Crystal  Functional  W_sep [J/m^2]  Minimum distance across the interface d_min [Å]  Interface dipole barrier [eV]
BaO(100) [Fm-3m]/Sr4P2O(001) [I4/mmm] junction  r2SCAN+rVV10  0.641  2.47  -1.62